Simulation summary

PbPd6Bi [P4/mmm]
functional: DFT-HSE06
remark: doubtful
density of electronic states g(E) within roughly 0.2 eV on either side of the Fermi level: 0.312 states/eV per atom